crystal & symmetry & case & measured & theory & remark & result \\
\hline
hexagonal BaAu$_5$ & P6/mmm, No. 191 & compare: mixture & - & RPBE against the same mixture relaxed again & - & energy in RPBE above the mixture of its competing phases -36 meV per atom \\
WMo2O6 & P42/mnm & - & - & r2SCAN+U & - & volume 11.9 Å³/atom \\
trigonal CoPdPt & P3m1, No. 156 & - & - & r2SCAN meta-GGA & the magnetic order is undecided & largest atomic moment 2.23 μB; magnetisation 0.00 T; size of the spin polarisation at Fermi level 0.00 %; lead of parallel spins over the best other order -1 meV per magnetic atom \\
MgCu2-type ZrFe$_2$ & - & - & density 7614 kg/m³ (C15 Laves, polycrystal, X-ray density) & r2SCAN meta-GGA & - & density 7.54 g/cm³; energy above competing phases -82 meV/atom; cohesive energy 5.20 eV/atom; states at Fermi level 0.60 per eV per atom \\
hexagonal Zr$_2$B$_2$Cl & P6$_3$/mmc, No. 194 & - & - & r2SCAN meta-GGA & - & formation energy -1.06 eV/atom \\
monoclinic Ag$_2$Au$_8$Al(51-1) & C2/m, No. 12 & - & - & RPBE & - & surface energy 0.54 J/m2 \\
hexagonal RhO(OH) (rhodium oxyhydroxide) & P6$_3$mc, No. 186 & non-spin-polarized & - & r2SCAN+rVV10 & - & volume 9.2 Å³/atom \\
monoclinic Mg$_3$Te$_2$Se(010) & Cc, No. 9 & - & - & r2SCAN+rVV10 & - & surface energy 0.51 J/m2 \\
rhombohedral Er$_3$NiPd & R3, No. 146 & - & - & r2SCAN meta-GGA & - & bulk modulus 72 GPa \\
monoclinic Sb$_2$AsSe$_2$(20-1) & C2/m, No. 12 & - & - & r2SCAN+D4 & - & surface energy 0.23 J/m2 \\
monoclinic CuCdGaS$_3$ & Cm, No. 8 & - & - & HSE06 hybrid DFT & - & theoretical band gap 1.42 eV \\
orthorhombic TiO$_2$ (titania) & Pbcn, No. 60 & - & - & the RPA on two polymorphs (on r2SCAN's orbitals) & - & energy above the other structure by the RPA 34 meV per atom \\